Simulation summary

formula, symmetry, functional, effective density of states in the valence band at room temperature [cm^-3], E(VB) − E(VB−1) in the spin channel of the valence-band maximum [eV], magnitude of the VBM offset between spin channels [eV]
trigonal CsScVI6, #149, r²SCAN+U+rVV10, 7.1e+20, 0.00, 0.69
Zn3FeCr8S16, R3m, r2SCAN meta-GGA, 2.1e+20, 0.70, 0.64